| crystal | symmetry | functional | result | experiment |
|---|---|---|---|---|
| Sr2Ba3Ge3 | Ima2 | DFT (PBE) | mass density 4.60 g/cm3; energy above the convex hull of competing phases 38 meV atom⁻¹; cohesion energy 3.03 eV per atom; total DOS at the Fermi energy 0.45 per eV per atom | - |
| CaMgCu4 | F-43m | DFT (r2SCAN) | mass density 5.70 g/cm3; cohesion energy 3.35 eV per atom; total DOS at the Fermi energy 0.546 per eV per atom | - |
| Ru2VGa | Cmcm | DFT (PBE) | mass density 9.83 g/cm3; energy above the convex hull of competing phases 23 meV atom⁻¹; cohesion energy 5.81 eV per atom; total DOS at the Fermi energy 0.29 per eV per atom | - |
| Zn2VN3 | Cmc21 | DFT (r2SCAN) | mass density 5.40 g/cm3; energy above the convex hull of competing phases -125 meV atom⁻¹; cohesion energy 4.26 eV per atom | - |
| Al6Li5H4 | P-3m1 | r2SCAN+rVV10 | mass density 1.89 g/cm3; energy above the convex hull of competing phases 34 meV atom⁻¹; cohesion energy 2.91 eV per atom; total DOS at the Fermi energy 0.18 per eV per atom | - |
| Be2CuIr | Fm-3m | DFT (r2SCAN) | mass density 11.14 g/cm3; energy above the convex hull of competing phases 45 meV atom⁻¹; cohesion energy 5.07 eV per atom; total DOS at the Fermi energy 0.28 per eV per atom | - |
| LiCrO2 | P4/mmm | r2SCAN+U | mass density 4.62 g/cm3; energy above the convex hull of competing phases 168 meV atom⁻¹ | - |
| TcP3 | Pnma | DFT (r2SCAN) | mass density 5.14 g/cm3; energy above the convex hull of competing phases -3 meV atom⁻¹; cohesion energy 4.63 eV per atom | - |
| K3BaVS5 | P63mc | r2SCAN+rVV10 | mass density 2.58 g/cm3; energy above the convex hull of competing phases 250 meV atom⁻¹; cohesion energy 3.88 eV per atom | - |
| CuLiGe | P4/nmm | r2SCAN+rVV10 | mass density 5.20 g/cm3; cohesion energy 3.40 eV per atom; total DOS at the Fermi energy 0.413 per eV per atom | - |
| BiF3 | R-3 | r2SCAN+rVV10 | mass density 7.49 g/cm3; energy above the convex hull of competing phases 129 meV atom⁻¹; cohesion energy 3.81 eV per atom | BiF3 (cubic D03 type, Fm-3m): density 8.73 g/cm³; BiF3 (phase not stated): cohesive energy 3.47 eV per atom (heats of formation) |
| TaCo2Te2 | Pnma | r2SCAN+rVV10 | mass density 9.41 g/cm3; energy above the convex hull of competing phases 58 meV atom⁻¹; cohesion energy 4.92 eV per atom; total DOS at the Fermi energy 0.42 per eV per atom | - |
| LiSb3O4I2 | P1 | DFT (r2SCAN) | mass density 5.39 g/cm3; energy above the convex hull of competing phases 34 meV atom⁻¹; cohesion energy 3.54 eV per atom | - |
| NaRbTe | P-62m | r2SCAN+rVV10 | mass density 3.64 g/cm3; energy above the convex hull of competing phases 47 meV atom⁻¹; cohesion energy 2.65 eV per atom | - |
| BaBe2Cl6 | P1 | r2SCAN+rVV10 | mass density 3.02 g/cm3; cohesion energy 4.11 eV per atom | - |
| RhMg2P | Fm-3m | DFT (r2SCAN) | mass density 4.92 g/cm3; cohesion energy 3.34 eV per atom; total DOS at the Fermi energy 0.337 per eV per atom | - |
| Al2CO (aluminium monoxycarbide) | R-3m | DFT (r2SCAN) | mass density 3.73 g/cm3; energy above the convex hull of competing phases 284 meV atom⁻¹; cohesion energy 5.63 eV per atom | Al2CO (wurtzite type, P63mc): density 3.09 g/cm³ (X-ray density, x-ray diffraction) |
| Sn5Hg | P6/mmm | DFT (r2SCAN) | mass density 8.17 g/cm3; energy above the convex hull of competing phases 194 meV atom⁻¹; cohesion energy 2.60 eV per atom; total DOS at the Fermi energy 0.42 per eV per atom | - |
| BiPd | P6_3/mmc | DFT (r2SCAN) | mass density 11.57 g/cm3; energy above the convex hull of competing phases -47 meV atom⁻¹; cohesion energy 3.49 eV per atom; total DOS at the Fermi energy 0.42 per eV per atom | density 11.88 g/cm³ (sobolevskite, X-ray density) |
| LuSF | P4/nmm | DFT (r2SCAN) | mass density 8.12 g/cm3; energy above the convex hull of competing phases 16 meV atom⁻¹; cohesion energy 5.92 eV per atom | LuSF (hexagonal β, P63/mmc): density 6.73 g/cm³ (X-ray density) |
| ScCuPbS3 | Cmcm | DFT (r2SCAN) | mass density 5.71 g/cm3; energy above the convex hull of competing phases -1 meV atom⁻¹; cohesion energy 4.49 eV per atom | - |
| NaSbTe2 | P63/mmc | DFT (r2SCAN) | mass density 5.11 g/cm3; energy above the convex hull of competing phases 30 meV atom⁻¹; cohesion energy 2.55 eV per atom | NaSbTe2 (cubic, Fm-3m): density 5.24 g/cm³ (X-ray density, metastable, quenched) |
| BiYOS2 | P4/nmm | r2SCAN+rVV10 | mass density 5.91 g/cm3; energy above the convex hull of competing phases 56 meV atom⁻¹; cohesion energy 5.13 eV per atom | - |
| CsBe2(BO3)F2 (cesium beryllium borate fluoride) | R32 | r2SCAN+rVV10 | mass density 3.43 g/cm3; energy above the convex hull of competing phases -24 meV atom⁻¹; cohesion energy 5.87 eV per atom | - |